* tetragonal Au2BaGe2 [I4/mmm, no. 139]: HSE06 volume 22.8 Å³ per atom
* rhombohedral Cd7SeTe6 [R3m, no. 160]: PET-OMAD-S (machine-learned potential) volume 33.3 Å³ per atom
* cubic Ba3Sr [Fm-3m, no. 225]: rMS-RPBEl volume 66.0 Å³ per atom
* tetragonal CdIn5 [P4/mmm, no. 123]: LDA volume 24.1 Å³ per atom